Computed values

crystal; symmetry; case; functional; remark; result
gas-phase dissociative ionization e⁻ + SiMe(OEt)2 → SiMe(OEt)⁺ + OEt + 2 e⁻; -; -; B2GP-PLYP-D3(BJ)//ωB97X-D3(BJ); "not checked against measurements; a structure keeps a stray imaginary mode"; thermochemical reaction threshold ΔE(0 K) 11.08 eV
aluminum; Fm-3m, cubic; (111) cleavage through a layer of interstitial H, 4.84 H atoms/nm² (1 per 3 primitive in-plane cells), charge-neutral supercell, cleavage plane between atomic layers 2.30 Å apart, H in the crystal prior to cleavage; r2SCAN meta-GGA; -; "QTAIM atomic charge q(H) -1.20 e; minimum H-Al distance 1.837 Å; sheet-normal dilatation 0.07 Å"
wurtzite ZnO; P63mc; Si on Zn's site next to a vacancy of Zn, charge 0; r2SCAN meta-GGA; such values missed their lab check, which had only other elements; mean Zn 2p BE shift vs. defect-free bulk in the initial-state approximation (2 atoms 4.3 Å from the defect centre, higher-valued of 2 groups at this distance) 0.51 eV
intermediate of the gas-phase oxidative addition Ru(chd)(CO)2 + H2 → RuH2(chd)(CO)2; -; "singlet, with both the old and the new bonds; chd: 1,3-cyclohexadiene"; ωB97X-D3(BJ); -; "bond length d_H–H of the cleaving bond 0.87 Å; Mayer bond index of the scissile H–H bond 0.61; r(Ru–H) for the bond made in the reaction 1.76 Å; Mayer bond order (MBO) of the Ru–H bond created during the reaction 0.34"
neutral Br atom interacting with a neutral La atom in vacuum; -; lowest state found, E(AB) − E(A) − E(B); scalar-relativistic ωB97M-V; not checked against measurements; "interaction potential at an internuclear distance of 0.3 Å 11395.0 eV; interaction potential at an internuclear distance of 0.35 Å 7739.3 eV; interaction potential at an internuclear distance of 0.4 Å 5294.3 eV; interaction potential at an internuclear distance of 0.45 Å 3748.8 eV; interaction potential at an internuclear distance of 0.5 Å 2751.9 eV; interaction potential at an internuclear distance of 0.6 Å 1591.6 eV"
bare TiN(100) surface; -; "surface N atom (bonded to 5 Ti, and to C of the adsorbate; 0.1 Å below the adsorbate-free surface's top heavy atom) beside intact adsorbed CO2, coverage 0.86 × 10¹⁴ cm⁻²"; r2SCAN ΔSCF on r2SCAN+rVV10 geometries; its lab check passed, but had no case like this; "N 1s core-level binding energy relative to EF (calibrated against one experimental peak) 397.86 eV; binding energy offset of the nitrogen 1s photoemission peak from the substrate's own peak 0.64 eV; initial-state term of ΔEB(N 1s) relative to the substrate line 0.14 eV; ΔBE_final(N 1s) vs. substrate peak 0.50 eV"
silicon; -; Y_i, charge 0, spin 3/2, about Td symmetry, nucleus: Si with 4 Si at 2.35 to 2.36 Å, 8.07 Å from the atom with the most spin, mean of 24 alike; HSE06 hybrid DFT; "the ground state is unsure; probably depends on the cell's size; rough, as it's sensitive to the k-mesh; the isotropic part lacks core polarization"; "smallest-magnitude principal value of the ²⁹Si hyperfine tensor -4.41 MHz; ²⁹Si hyperfine parameter A2 (principal values ordered by magnitude) -4.48 MHz; largest-magnitude principal value of the ²⁹Si hyperfine tensor -4.67 MHz"
pristine α-Al2O3(0001); -; "C atom (in C2H3O2; bonded to 3 H and C) of reacted acetic acid (split into C2H3O2 (on Al) and H (on O)), coverage 0.73 × 10¹⁴ cm⁻²"; PBEsol ΔSCF on r2SCAN+rVV10 geometries; "not checked against measurements; other products may be lower"; BE(C 1s) − BE(C 1s, C bonded to 3 H and C in AcOH gas) -0.92 eV
2-atom In nucleus on a substrate-free MoS2 monolayer with one S vacancy for every 16 top S sites; -; lowest total energy among the structures sampled, no cluster-surface reaction; rev-vdW-DF2; "the same calculation in r2SCAN+rVV10 missed its lab check; each separated part has a vacancy of its own; the flat form isn't level"; "cluster binding energy per atom vs. separated adatoms on the surface (positive = bound) -0.20 eV; single-atom removal energy, referenced to an isolated adatom on the surface -0.41 eV"
vulcanite CuTe; Pmmn; r2SCAN structure, axes a < b < c; r2SCAN + Boltzmann transport with a constant relaxation time; "this method missed its lab check on Hall coefficients for a constant mean free path; without dispersion, so weakly bound layers or chains may lie too far apart; the lattice has imaginary phonons at 295 K in one or more functionals; so anisotropic that a polycrystal's value can lie far from the mean; numerically unsure, as it hardly conducts in one direction"; "initial slope dρ_H/dB of the ordinary Hall resistivity for B ∥ a at 295 K (negative if electron-like) -3.90 ×10⁻¹⁰ m³/C; ordinary RH (B ∥ b, B → 0, 295 K) -4.31 ×10⁻¹⁰ m³/C; ordinary part of the weak-field Hall coefficient at 295 K for H//c (RH < 0 if electron-like) 1.20 ×10⁻¹⁰ m³/C; ordinary Hall effect (OHE) coefficient averaged over orientations at 295 K (weak field, negative for electrons) -2.34 ×10⁻¹⁰ m³/C"
gas-phase dissociative electron attachment e⁻ + SeH(NMe2) → SeH + NMe2⁻; -; -; r2SCAN-D4//ωB97X-D3(BJ); not checked against measurements; thermochemical reaction threshold ΔE(0 K) 1.42 eV
indium phosphide; F-43m, cubic; beryllium on an indium site at an antiphase domain boundary lying on (110), after shear displacement parallel to the boundary plane, starting from the ideal structure, defect charge q = -1; HSE06 on r2SCAN geometries; "not checked against measurements; the reference site may not be converged"; "segregation energy at the site closest to the fault plane (negative = bound) 0.125 eV; ΔE_seg (most favorable site near the fault, negative = segregation favored) 0.069 eV"